First-principles data

Y2Ag in I4/mcm, #140 was studied in r2SCAN+SOC, where its ΔE_f equals -0.17 eV/atom.

HgTl2PbBr4 in C2/m, #12 was studied in DFT (PBEsol), where its ΔE_f equals -0.81 eV/atom.

Zn3SSe2 in Cmc21 was studied in DFT (r2SCAN), where its ΔE_f equals -0.89 eV/atom.

Within rVV10, Sn3VS7Te in P3m1, #156 is found to have a ΔE_f of -0.52 eV/atom.

HfZr2C in C2/c, #15 was studied in hybrid DFT (HSE06), where its ΔE_f equals -0.49 eV/atom.

Within DFT (LDA), BeZn3S3Te in P3m1, #156 (remark: doubtful: it includes the strain energy of another functional's geometry) is found to have a ΔE_f of -0.72 eV/atom.

Within r2SCAN+D3(BJ)-ATM+SOC, In4Al3P7 in R3m, #160 is found to have a ΔE_f of -0.49 eV/atom.

Within PET-OMat-S (machine-learned potential), MgGa2Se2Te2 in P1, #1 is found to have a ΔE_f of -0.63 eV/atom.

Within rev-vdW-DF2, Ti2VAlC2 in P63mc, #186 is found to have a ΔE_f of -0.77 eV/atom.

CaMgLa2 in Fm-3m, #225 was studied in hybrid DFT (HSE06), where its ΔE_f equals -0.01 eV/atom.

Sr3Ca2Bi2O2 in P-4m2, #115 was studied in hybrid DFT (HSE06), where its ΔE_f equals -1.80 eV/atom.

Within RPA@r2SCAN, Zn2InGa3O8 in R-3m is found to have a ΔE_f of -1.99 eV/atom.

Within hybrid DFT (HSE06), Pb3SnS3Se in R3m, #160 is found to have a ΔE_f of -0.52 eV/atom.

In2AlGaSe4 in C2, #5 was studied in DFT (LDA), where its ΔE_f equals -0.49 eV/atom.

Within DFT (r2SCAN), NbVO5 in Pnma is found to have a ΔE_f of -2.72 eV/atom.

Within DFT (LDA), HgHI in P1, #1 (remark: doubtful: it includes the strain energy of another functional's geometry) is found to have a ΔE_f of -0.31 eV/atom.

Within TM, TaNb3RuN5 in P3m1, #156 is found to have a ΔE_f of -0.82 eV/atom.

Within hybrid DFT (HSE06), Y2Lu2O in P4/mmm, #123 (remark: doubtful: it includes the strain energy of another functional's geometry) is found to have a ΔE_f of -1.05 eV/atom.

Within SevenNet-0 (machine-learned potential), Au3Ag2 in Immm is found to have a ΔE_f of -0.05 eV/atom.

In5AlN6 in P3m1 was studied in hybrid DFT (HSE06), where its ΔE_f equals -0.12 eV/atom.

Sc3In2AlN6 in P-3m1, #164 was studied in PET-OMAD-S (machine-learned potential), where its ΔE_f equals -1.15 eV/atom.

Within DFT (LDA), Ca4Zn3HgAs4 in P1 (remark: doubtful: it includes the strain energy of another functional's geometry) is found to have a ΔE_f of -0.78 eV/atom.

Li5AgIn2Al4Se12 in I-4, #82 was studied in r2SCAN+D3(BJ), where its ΔE_f equals -1.10 eV/atom.

Within vdW-DF3-opt2, WAlS4 in C2/m, #12 is found to have a ΔE_f of -0.84 eV/atom.